Computed values

monoclinic palladium(II) fluoride (PdF2) (space group P21/c) by r²SCAN+rVV10 -> exfoliation energy 22.6 meV/Å², exfoliation energy 85 meV/atom, exfoliation energy from a better stacking 25.1 meV/Å², layer ionisation energy 7.05 eV, layer electron affinity 5.75 eV
monoclinic SrOs2O8 (space group C2/m) by r²SCAN+rVV10 -> exfoliation energy 24.2 meV/Å², exfoliation energy 82 meV/atom, exfoliation energy without relaxing the layer 32.1 meV/Å²
Mg3Si2O5(OH)4 (space group P63cm) by r²SCAN+rVV10 -> exfoliation energy 36.7 meV/Å², exfoliation energy 50 meV/atom, exfoliation energy without relaxing the layer 49.1 meV/Å², layer step in vacuum level 3.76 eV, layer thickness between outermost nuclei 5.25 Å
rhombohedral rhenium tribromide (ReBr3) (space group R-3m) by r²SCAN+rVV10 -> exfoliation energy 12.5 meV/Å², exfoliation energy 51 meV/atom, layer ionisation energy 6.56 eV